D022-ScAl$_{3}$; r²SCAN+rVV10; magnetization M 0.00 μ_B/atom